## KSbO2 (C2/c)
r²SCAN results
electron mass (at 14° from a): 0.53 m_e
electron mass (along b): 0.58 m_e
electron mass (at 14° from the normal to the ab plane): 0.97 m_e